Computed values

Within vdW-DF-cx, CdCu7 (#225) (+0.75% [001] uniaxial strain) is found to have a density of states within about 0.2 eV of the Fermi energy of 0.313 states/eV per atom.
β′-RuTa (+1% (100) biaxial strain) was studied in DFT (PBEsol), where its R at 589 nm equals 51.44 %, its index of refraction at 589 nm equals 4.013, its extinction coefficient at 589 nm equals 2.816 and its index of refraction at 193 nm equals 1.217.
Within DFT-LDA, GaNa2H5 (#123) is found to have a formation energy from the elements of -0.15 eV per atom.
Within DFT (PBEsol), Fe2S3 (P-31c) is found to have a mean atomic volume of 13.6 A^3/atom.